DFT results

Compound & System & Theory & Remark & log10 of the rate coefficient in s⁻¹ for crossing the activation barrier from the adsorbed state, 25 °C & log10 of the rate coefficient in s⁻¹ for crossing the activation barrier from the adsorbed state, 250 °C & log10 of the rate coefficient in s⁻¹ for crossing the activation barrier from the adsorbed state, 600 °C \\
\hline
Si(111), with one H on each top Si atom & etch step (*Si)3SiH + H2O(g) + H2O(g) → (*Si)3Si(OH) + H2(g) + H2O(g) (H2O replacing H, with a second H2O as the proton's relay), 1.15 nm² cell & transition-state theory on r2SCAN+rVV10 & this method missed its lab check on barriers & -6.8 & 0.3 & 3.9 \\